First-principles data

Task: estimate the a learned potential, on a structure that the potential relaxed and DFT didn't result for monoclinic K2PbF4 (space group #14).
Answer: volume by a learned potential, on a structure that it relaxed and DFT didn't 19.17 Å³ per atom, formation energy by a learned potential, on a structure that it relaxed and DFT didn't -2.649 eV per atom and energy above rivals by a learned potential, on a structure that it relaxed and DFT didn't 32 meV per atom